First-principles data

At the PBE0-D3(BJ)//ωB97X-D3(BJ) level, the gas-phase dissociative electron attachment e⁻ + GaMe(AsH3) → Ga(AsH3)⁻ + CH3 (remark: not checked against measurements) shows a thermochemical threshold energy at 0 K of 1.99 eV.